{"formula": "C2H5N4Cl", "sg": "P21", "xc": "r2SCAN+rVV10", "heat of formation [eV atom⁻¹]": -0.07}
{"formula": "Zn3Sb4O6F6", "sg": "I-43m", "xc": "r2SCAN shifted to the HSE06 gap", "direct absorption onset at α = 10 μm⁻¹ [eV]": 5.30, "direct optical absorption coefficient α at λ = 589 nm [per μm]": 0.00, "theoretical maximum power conversion efficiency of a 0.5 μm thick solar cell from direct absorption [%]": 0.0}
{"formula": "La6P2NTe3", "sg": "C2/m", "xc": "r2SCAN+rVV10", "mean interband ε″ (800–2500 nm)": 7.6}
{"formula": "Y2ScAl2", "sg": "Immm", "xc": "DFT-r2SCAN", "ε_1 at 633 nm": -5.1, "imaginary dielectric function ε_2(633 nm)": 14}
{"formula": "NdCr2B6", "sg": "Immm", "xc": "DFT-r2SCAN", "max. spin moment in a sphere (excl. 4f moments) [Bohr magnetons]": 1.13}
{"formula": "Ba2ThBe2As4", "sg": "C2/m", "xc": "r2SCAN+rVV10", "energy above the convex hull [meV atom⁻¹]": 50, "E_coh [eV atom⁻¹]": 4.52, "theoretical density [g/cc]": 6.02, "formation energy with SOC [eV atom⁻¹]": -1.099}
{"formula": "BaIrO5", "sg": "P-1", "xc": "DFT-r2SCAN", "m* of holes at 35° from the normal to (001) [m0]": 0.63, "hole effective mass m_h* at 8° from the (100) normal [m0]": 5.2, "effective hole mass along a direction 35 degrees from the crystallographic b axis [m0]": 22}
{"formula": "Hf2Ti3Si4", "sg": "P21/c", "xc": "DFT-r2SCAN", "average Bader volume of Hf [Å^3]": 14.7, "average Bader volume of Ti [Å^3]": 10.5, "average Bader volume of Si [Å^3]": 20.5}